Computed values

Compound; Case; Theory; Remark; Result
S diffusion into the Ru(10-11) surface; 1.5 S atoms/nm², from its most stable site on the surface to that 2.15 to 4.3 Å deep; r²SCAN+rVV10 on rescaled rev-vdW-DF2 geometries; "not checked against measurements; the saddle leads to a state with a displaced host atom"; overall electronic energy barrier (w/o ZPVE) 6.29 eV
amorphous SiO2 with a surface concentration of 1.4 free –OH sites/nm²; "etch step (*O)2SiF2 + HF(g) + H2O(g) → (*O)SiF3 + *OH + H2O(g) (HF breaking the Si-O back bond, with H2O as the proton's relay; once the site has reacted with 1 HF), at the Si that starts bonded to F at 1.58, F at 1.58, O at 1.59 and O at 1.60 Å, whose 1.60 Å bond breaks, 1.45 nm² cell"; rev-vdW-DF2//r²SCAN+rVV10; "r2SCAN+rVV10 missed its lab check on barriers; a better way to the gas may need less; a higher saddle may lie on the way; one patch of a glass that a learned potential made; one site of one small amorphous model; the saddle covers only a later part of the step; the saddle may be that of another motion; the surface is metastable, as it has a lower form"; overall activation energy (maximum energy rise from any state to any later state, desorption included) 1.06 eV
fluorinated bixbyite In2O3(111), with 3.4 F per nm²; ligand transfer F* + GaCl3 → Cl* + GaFCl2, which hands Cl to a top In atom (originally bonded to 3 O and 3 F), 1.78 nm² cell; r²SCAN+rVV10; "this method missed its lab check on barriers; a higher saddle may lie on the way; a more strongly bound state lies off this path; the reagent may bind far more strongly at the surface's O"; overall energy barrier, desorption included (largest energy rise from any state to any later state) 2.35 eV
outdiffusion of fluorine at the ScSi(010) surface with Sc termination; axes c < a < b, 1.7 F atoms/nm², from its most stable site 2.15 to 4.3 Å deep to that up to 2.15 Å deep; BEEF-vdW on rescaled rev-vdW-DF2 geometries; not checked against measurements; overall electronic energy barrier (w/o ZPVE) 1.75 eV
ZrO2(-111) (monoclinic, fluorinated surface, 18.0 F/nm²); ligand transfer F* + AlCl3 → Cl* + AlFCl2, which hands Cl to a top Zr atom (originally bonded to 5 F and 3 O), 1.33 nm² cell; rev-vdW-DF2//r²SCAN+rVV10; "r2SCAN+rVV10 missed its lab check on barriers; a higher saddle may lie on the way; a more strongly bound state lies off this path; the starting site has a lower form; the surface is metastable, as it has a lower form"; overall energy barrier, desorption included (largest energy rise from any state to any later state) 1.28 eV
O in-diffusion at Ir(211) (stepped surface); the most weakly bound atom of an adsorbed layer of 15.1 O atoms/nm² (11 per cell), with the others left on the surface, from its most stable site on the surface to that up to 2.15 Å deep; BEEF-vdW on rescaled rev-vdW-DF2 geometries; not checked against measurements; overall electronic energy barrier (w/o ZPVE) 2.20 eV
fluorinated alpha-Al2O3(0001), 10.2 F/nm²; ligand transfer F* + GeCl4 → Cl* + GeFCl3, which hands Cl to a top Al atom (originally bonded to 2 O and 2 F), 1.37 nm² cell; r²SCAN+rVV10; "this method missed its lab check on barriers; a more strongly bound state lies off this path; the starting site has a lower form"; overall energy barrier, desorption included (largest energy rise from any state to any later state) 0.74 eV
LaF3(0001) facet; ligand transfer F* + Zn(CH3)2 → CH3* + ZnF(CH3), which hands CH3 to a top La atom (originally bonded to 9 F), 1.33 nm² cell; rev-vdW-DF2//r²SCAN+rVV10; "r2SCAN+rVV10 missed its lab check on barriers; a lower path may exist; the ligand ends on another atom"; overall energy barrier, desorption included (largest energy rise from any state to any later state) 2.29 eV